DFT results

CaNiSn2 (Cmcm) | r2SCAN | real relative permittivity (n² − k²) at 633 nm: 1.2 | Im(ε) at 633 nm: 19
CeCr2IO8 (Cmmm, orthorhombic) | r2SCAN | shortest Cr–O bond length: 1.96 angstrom | shortest I–O bond length: 1.98 angstrom | shortest Ce–O bond length: 2.14 angstrom